Calculated properties

When tetragonal Pd₆PH₃ (space group P4mm, #99) (spin-orbit: if heavy) is calculated with anisotropic Eliashberg theory in r²SCAN, the superconducting transition temperature from anisotropic Eliashberg theory in r2SCAN, including any correction for spin-orbit coupling is 7.3 K. We ran anisotropic Eliashberg theory in r²SCAN on monoclinic gallium (space group C2/c, #15) (remark: relaxed again into space group Cmcm) and found that its superconducting transition temperature from anisotropic Eliashberg theory in r2SCAN, including any correction for spin-orbit coupling is 6.1 K. We ran anisotropic Eliashberg theory in r²SCAN on NiCuSi4 (space group P4/mmm) (spin-orbit: if heavy) and found that its superconducting transition temperature from anisotropic Eliashberg theory in r2SCAN, including any correction for spin-orbit coupling is 2.4 K. When tetragonal YB₂C₂ (space group P4/mbm, #127) (spin-orbit: if heavy) is calculated with anisotropic Eliashberg theory in r²SCAN, the superconducting transition temperature from anisotropic Eliashberg theory in r2SCAN, including any correction for spin-orbit coupling is 2.9 K. We ran anisotropic Eliashberg theory in r²SCAN on hexagonal Nb₄CP₃ (space group P6₃/mmc, #194) (spin-orbit: if heavy) and found that its superconducting transition temperature from anisotropic Eliashberg theory in r2SCAN, including any correction for spin-orbit coupling is 0.0 K. When orthorhombic Ca₃B₇C₁₃ (space group Pmm2, #25) (spin-orbit: if heavy) is calculated with anisotropic Eliashberg theory in r²SCAN, the superconducting transition temperature from anisotropic Eliashberg theory in r2SCAN, including any correction for spin-orbit coupling is 51.8 K. When hexagonal nickel nitride (space group P6₃22, #182) is calculated with anisotropic Eliashberg theory in r²SCAN, the superconducting transition temperature from anisotropic Eliashberg theory in r2SCAN, including any correction for spin-orbit coupling is 0.0 K. We ran anisotropic Eliashberg theory in r²SCAN on cubic Zr₇N₈ (space group Fm3̄m, #225) (spin-orbit: if heavy) and found that its superconducting transition temperature from anisotropic Eliashberg theory in r2SCAN, including any correction for spin-orbit coupling is 3.9 K. We ran anisotropic Eliashberg theory in r²SCAN on orthorhombic RbTcN₂ (space group Cmce, #64) (spin-orbit: if heavy) and found that its superconducting transition temperature from anisotropic Eliashberg theory in r2SCAN, including any correction for spin-orbit coupling is 0.0 K. We ran anisotropic Eliashberg theory in r²SCAN on rhombohedral MgScS₂ (space group R3̄m, #166) (spin-orbit: if heavy) and found that its superconducting transition temperature from anisotropic Eliashberg theory in r2SCAN, including any correction for spin-orbit coupling is 0.2 K. We ran anisotropic Eliashberg theory in r²SCAN on Zr8N7 (space group Fm-3m) (spin-orbit: if heavy) and found that its superconducting transition temperature from anisotropic Eliashberg theory in r2SCAN, including any correction for spin-orbit coupling is 9.2 K. When Zr3Al3C (space group Fd-3m) is calculated with anisotropic Eliashberg theory in r²SCAN, the superconducting transition temperature from anisotropic Eliashberg theory in r2SCAN, including any correction for spin-orbit coupling is 5.4 K. We ran anisotropic Eliashberg theory in r²SCAN on Nb2MoAl (space group P42/mmc) (spin-orbit: if heavy) and found that its superconducting transition temperature from anisotropic Eliashberg theory in r2SCAN, including any correction for spin-orbit coupling is 18.6 K. When LiV3B8 (space group P6/mmm) (spin-orbit: if heavy) is calculated with anisotropic Eliashberg theory in r²SCAN, the superconducting transition temperature from anisotropic Eliashberg theory in r2SCAN, including any correction for spin-orbit coupling is 0.1 K. When antifluorite diberyllium boride (spin-orbit: if heavy) is calculated with anisotropic Eliashberg theory in r²SCAN, the superconducting transition temperature from anisotropic Eliashberg theory in r2SCAN, including any correction for spin-orbit coupling is 9.0 K. We ran anisotropic Eliashberg theory in r²SCAN on rhombohedral Ti₃NbN₄ (space group R3m, #160) and found that its superconducting transition temperature from anisotropic Eliashberg theory in r2SCAN, including any correction for spin-orbit coupling is 3.6 K. We ran anisotropic Eliashberg theory in r²SCAN on Ti2RuRh (space group Fm-3m) (spin-orbit: if heavy) and found that its superconducting transition temperature from anisotropic Eliashberg theory in r2SCAN, including any correction for spin-orbit coupling is 5.9 K. When Sc4As3S (space group Cmmm) is calculated with anisotropic Eliashberg theory in r²SCAN, the superconducting transition temperature from anisotropic Eliashberg theory in r2SCAN, including any correction for spin-orbit coupling is 0.0 K. We ran anisotropic Eliashberg theory in r²SCAN on tetragonal ZrNbN (space group P4/nmm, #129) (spin-orbit: if heavy) and found that its superconducting transition temperature from anisotropic Eliashberg theory in r2SCAN, including any correction for spin-orbit coupling is 8.6 K. We ran anisotropic Eliashberg theory in r²SCAN on WC-type ruthenium monoboride (spin-orbit: if heavy) and found that its superconducting transition temperature from anisotropic Eliashberg theory in r2SCAN, including any correction for spin-orbit coupling is 0.0 K. When Sc5ZrN4 (space group C2/m) is calculated with anisotropic Eliashberg theory in r²SCAN, the superconducting transition temperature from anisotropic Eliashberg theory in r2SCAN, including any correction for spin-orbit coupling is 0.0 K. When trigonal ScAsS (space group P3m1, #156) (spin-orbit: if heavy) is calculated with anisotropic Eliashberg theory in r²SCAN, the superconducting transition temperature from anisotropic Eliashberg theory in r2SCAN, including any correction for spin-orbit coupling is 2.9 K. We ran anisotropic Eliashberg theory in r²SCAN on rhombohedral CaY₃C₆ (space group R3c, #161) (spin-orbit: if heavy) and found that its superconducting transition temperature from anisotropic Eliashberg theory in r2SCAN, including any correction for spin-orbit coupling is 26.3 K. When orthorhombic barium monogermanide (space group Cmcm, #63) (spin-orbit: if heavy) is calculated with anisotropic Eliashberg theory in r²SCAN, the superconducting transition temperature from anisotropic Eliashberg theory in r2SCAN, including any correction for spin-orbit coupling is 0.0 K. We ran anisotropic Eliashberg theory in r²SCAN on orthorhombic Ti₄C₃ (space group Cmmm, #65) (spin-orbit: if heavy) and found that its superconducting transition temperature from anisotropic Eliashberg theory in r2SCAN, including any correction for spin-orbit coupling is 0.4 K. We ran anisotropic Eliashberg theory in r²SCAN on hexagonal V₄BP₃ (space group P6₃/mmc, #194) (spin-orbit: if heavy) and found that its superconducting transition temperature from anisotropic Eliashberg theory in r2SCAN, including any correction for spin-orbit coupling is 0.1 K. When tetragonal CaRh₂P₂ (space group I4/mmm, #139) (spin-orbit: if heavy) is calculated with anisotropic Eliashberg theory in r²SCAN, the superconducting transition temperature from anisotropic Eliashberg theory in r2SCAN, including any correction for spin-orbit coupling is 3.3 K. When Ti3NbC2N2 (space group R-3m) (spin-orbit: if heavy) is calculated with anisotropic Eliashberg theory in r²SCAN, the superconducting transition temperature from anisotropic Eliashberg theory in r2SCAN, including any correction for spin-orbit coupling is 9.1 K.